Calculated properties

Crystal, Space group, Functional, Field gradient Vzz (Br) [×10²¹ V/m²], Field gradient's asymmetry (Br), Quadrupole coupling size (Br) [MHz], Highest NQR line (Br) [MHz]
rhombohedral Br6Na2Te, "R-3, No. 148", r2SCAN+rVV10, 37.0, 0.04, 276, 138